clean TiN (100) facet, reaction CH3O3S* → CH3O2S* + O* at a full inhibitor layer of methanesulfonic acid (bound by MeSO3H → CH3SO3* + ½ H2; 5.6 per nm²), slab cell with a surface area of 1.78 nm² | transition-state theory on optB88-vdW//r2SCAN+rVV10 (remark: r2SCAN+rVV10 missed its lab check on layers' densities and losses; the products may lie far above their lowest places; with estimated vibrations) | decadic logarithm of the reverse reaction rate constant, k in s⁻¹, at 250 °C 9.9